Simulation summary

With r²SCAN, we obtain for a chemically disordered alloy of MnAl0.75Ir0.25 (space group P4/mmm) an enthalpy of mixing of -6.2 meV/atom, a regular solution parameter Ω of -0.066 eV per shared site, a net spin magnetic moment per atom of 0.00 μ_B/atom, a theoretical density of 7.24 g/cm3 and an excess volume relative to Vegard's law of 2.4 %.

With r2SCAN+U, we obtain for a chemically disordered alloy of V0.375Ti0.625O2 (space group Pmma) (remark: The cell didn't keep the structure that is given, since the atoms of one kind of site moved 0.10 Å together, so its values are those of a distorted form) an enthalpy of mixing of 10.7 meV/atom, a regular solution parameter Ω of 0.137 eV per shared site, a net spin magnetic moment per atom of 0.12 μ_B/atom, a theoretical density of 4.38 g/cm3 and an excess volume relative to Vegard's law of 0.0 %.

With r2SCAN+rVV10, we obtain for a chemically disordered alloy of Ca4Bi1.467P0.533O (space group I4/mmm) an enthalpy of mixing of 14.2 meV/atom, a regular solution parameter Ω of 0.254 eV per shared site, a theoretical density of 4.75 g/cm3 and an excess volume relative to Vegard's law of 0.5 %.

With r²SCAN, we obtain for a random alloy of Gd0.5Er0.5PdSi (space group Pmmn) an enthalpy of mixing of 3.2 meV/atom, a regular solution parameter Ω of 0.038 eV per shared site, a theoretical density of 8.80 g/cm3 and an excess volume relative to Vegard's law of 0.0 %.

Calculations on a chemically disordered alloy of SrBaTi6O13 (space group C2/m) with r2SCAN+U yield an enthalpy of mixing of 1.0 meV/atom, a regular solution parameter Ω of 0.043 eV per shared site, a net spin magnetic moment per atom of 0.00 μ_B/atom, a theoretical density of 4.51 g/cm3 and an excess volume relative to Vegard's law of 0.0 %.

Calculations on a random alloy of Pb0.756Zn0.244Se (space group Fm-3m) with r2SCAN+rVV10 (remark: The cell didn't keep the structure that is given, since its atoms moved up to 1.0 Å from their sites, so its values are those of a distorted form) yield an enthalpy of mixing of 25.9 meV/atom, a regular solution parameter Ω of 0.280 eV per shared site, a theoretical density of 7.59 g/cm3 and an excess volume relative to Vegard's law of 5.5 %.

With r²SCAN, we obtain for a chemically disordered alloy of SrZr0.25Sn0.75O3 (space group I4/mcm) (remark: The cell didn't keep the structure that is given, since the atoms of one kind of site moved 0.32 Å together, so its values are those of a distorted form) an enthalpy of mixing of -10.6 meV/atom, a regular solution parameter Ω of -0.284 eV per shared site, a theoretical density of 6.12 g/cm3 and an excess volume relative to Vegard's law of 0.2 %.

With r²SCAN, we obtain for a random alloy of MgMo0.25Cr0.75O4 (space group C2/m) an enthalpy of mixing of 2.0 meV/atom, a regular solution parameter Ω of 0.065 eV per shared site, a theoretical density of 3.33 g/cm3 and an excess volume relative to Vegard's law of -0.1 %.

With r²SCAN, we obtain for a random alloy of Lu0.9Bi0.1VO4 (space group I41/a) an enthalpy of mixing of 2.4 meV/atom, a regular solution parameter Ω of 0.163 eV per shared site, a theoretical density of 7.09 g/cm3 and an excess volume relative to Vegard's law of 0.0 %.

With r²SCAN, we obtain for a random alloy of Gd0.375Bi0.625VO4 (space group I41/amd) an enthalpy of mixing of 1.2 meV/atom, a regular solution parameter Ω of 0.031 eV per shared site, a theoretical density of 5.97 g/cm3 and an excess volume relative to Vegard's law of 0.0 %.

With r2SCAN+rVV10, we obtain for a chemically disordered alloy of ZnSn(As0.896P0.104)2 (space group I-42d) an enthalpy of mixing of 1.4 meV/atom, a regular solution parameter Ω of 0.030 eV per shared site, a theoretical density of 5.46 g/cm3 and an excess volume relative to Vegard's law of 0.0 %.

Calculations on a chemically disordered alloy of SrGa0.4Al3.6O7 (space group C2/c) with r²SCAN yield an enthalpy of mixing of 1.1 meV/atom, a regular solution parameter Ω of 0.038 eV per shared site, a theoretical density of 3.40 g/cm3 and an excess volume relative to Vegard's law of 0.0 %.